V5Co (space group Cmmm), dilute Sn solute by DFT-r2SCAN => solution energy of Sn relative to its pure element 0.19 eV, dissolution energy of tin at saturation 0.78 eV, Sn solute misfit volume ΔV 12.7 Å³
CdZn3Te4 (space group P-43m) by DD-RSH-CAM => calculated DD-RSH-CAM band gap 2.50 eV
LiPdAl2(110) (space group Fm-3m) by DFT-r2SCAN => surface energy γ 1.17 J m-2
zinc-blende indium phosphide, strontium incorporated on the indium sublattice by the study of a defect (r²SCAN+rVV10, against HSE06's band edges, with one trapped carrier's self-interaction removed) => E_form (mid-gap Fermi level, growth conditions favoring the defect) 2.33 eV